{"compound": "CuPt-ordered GaAlAs2", "space_group": "R3m", "system": "+1.5% uniaxial strain along [0001], other dimensions held", "method": "GFN1-xTB (tight binding)", "minimum optical phonon frequency ω_min at the Γ point (imaginary modes negative) [cm^-1]": 46.51}
{"compound": "HfZrO4", "space_group": "P21/m", "method": "DFT (PBE)", "minimum optical phonon frequency ω_min at the Γ point (imaginary modes negative) [cm^-1]": 43.93, "direction-averaged optical dielectric constant": 5.256, "n_avg (long-wavelength limit, mean over directions)": 2.293}